[GAM] Cr₆O [P3̄1m, No. 162]: density of states within about 0.2 eV of the Fermi level = 1.210 states/eV per atom
[Stillinger-Weber (force field)] CdZn₃Se₃Te [Cm, No. 8]: shear modulus (Hill average) = 30.31 GPa, Young's modulus (Hill average) = 79.03 GPa, Poisson's ratio (Hill average) = 0.303, longitudinal speed of sound in a polycrystal = 4.415 km/s, transverse speed of sound in a polycrystal = 2.345 km/s, elastic Debye temperature = 265.6 K